DFT results

[DFT-r2SCAN] KScW2O8 (C2/c): E_hull = 0.0 meV atom⁻¹, E_coh per atom = 6.34 eV per atom, density = 6.49 g/cc, formation energy E_f calculated with spin–orbit coupling (SOC) = -2.706 eV per atom
[DFT-r2SCAN] YCuF5 (C2/c): E_hull = 61 meV atom⁻¹, E_coh per atom = 5.06 eV per atom, density = 4.07 g/cc